DFT results

| compound | functional | remark | energy barrier for migration along [-111] of the pair formed by W on an Ir site and an Ir vacancy [eV] | energy barrier for migration along [1-45] of the pair formed by W on an Ir site and an Ir vacancy [eV] |
|---|---|---|---|---|
| W diffusion along the Σ7 (321)[-111] symmetric tilt grain boundary in fcc Ir | PBEsol | the same calculation in r2SCAN missed its lab check | 1.63 | 1.63 |